Computed values

At the HSE06 hybrid DFT level, Fe on Si's site in 4H-SiC in P63mc (4H polytype, charge +2, spin 1, on the hexagonal site of Si, about C3v symmetry, nucleus: Fe with 4 C at 1.91 Å, part of the defect and with the most spin) (remark: may be spin-contaminated) shows a Voronoi atomic spin population ρ of 2.826 electrons, a s-projected spin magnetization within the atom's PAW sphere of 0.023 electrons, a PAW-sphere p spin population of the atom of -0.027 electrons and a N$_{d}$↑ − N$_{d}$↓ in the atom's PAW sphere of 2.737 electrons. At the HSE06 hybrid DFT level, substitutional Te in diamond cubic Si in Fd$\bar{3}$m, No. 227 (charge +1, spin 1/2, about Td symmetry, nucleus: Si with 4 Si at 2.35 to 2.36 Å, 5.76 Å from the atom with the most spin, mean of 12 alike) (remark: probably depends on the cell's size; sensitive to the k-mesh) shows a Voronoi atomic spin population ρ of 0.005 electrons, a s-projected spin magnetization within the atom's PAW sphere of 0.002 electrons and a PAW-sphere p spin population of the atom of 0.001 electrons. According to r2SCAN on HSE06 geometries, a native O interstitial neighboring a Ge dopant on a Si site in α-quartz SiO$_{2}$ (charge -1, spin 1/2, about C1 symmetry, nucleus: Si with 5 O at 1.64 to 1.79 Å, 1.7 Å from the atom with the most spin) has a Voronoi atomic spin population ρ of -0.015 electrons. At the r2SCAN on HSE06 geometries level, a vacancy of Hf in monoclinic HfO2 in P21/c (charge -1, spin 1/2, about C1 symmetry, nucleus: Hf with 7 O at 1.91 to 2.73 Å, 2.73 Å from the atom with the most spin) (remark: the state is in doubt) shows a Voronoi atomic spin population ρ of -0.005 electrons.